| compound | symmetry | case | theory | surface energy [J/m²] |
|---|---|---|---|---|
| In3N2P | Imm2 | (1 0 0) surface, 3.7 Å film | r2SCAN | 0.80 |
| LaYAu4 | P4/mmm | (1 0 1) surface, 10.4 Å film | r2SCAN | 1.15 |